PBEsol predicts that P on Si's site in TiSi2 [Cmcm] (the 4c Si site whose nearest neighbor is Si at 2.51 Å) (remark: not checked against measurements) has a formation energy relative to the most stable P site in the extreme Ti-rich limit, where a native defect has zero formation energy of 0.17 eV, a formation energy relative to the most stable P site in the extreme Si-rich limit, where a native defect has zero formation energy of 0.17 eV and a formation energy relative to the most stable P site, at the midpoint of the chemical potential range of 0.17 eV.